Computed values

natively oxidised molybdenum (modelled by amorphous MoO3 with 4.1 OH per square nanometre) against amorphous SiO2 with 4.1 OH per square nanometre, initial uptake of dicarbonyl(methylcyclopentadienyl)(nitrosyl)molybdenum with no inhibitor, precursor gas at 10 Pa | transition-state theory on optB88-vdW//r2SCAN+rVV10 (no better than guessing on published processes) (remark: r2SCAN+rVV10 missed its lab check on sticking probabilities; first steps on ideal surfaces, not a film's selectivity; one patch of a glass that a learned potential made; the slab has a lower form; this approach missed its lab check on selectivity; uptake on oxidised Mo is rough) | log10 of the uptake rate on oxidised Mo over that on SiO2 (250 °C) 8.0 | log10 of the uptake rate on oxidised Mo over that on SiO2 (350 °C) 7.1